Compound, Symmetry, Theory, r²SCAN bandgap excluding SOC [eV]
tetragonal Nb2NiRuSn2, I-42d, r2SCAN, 0.36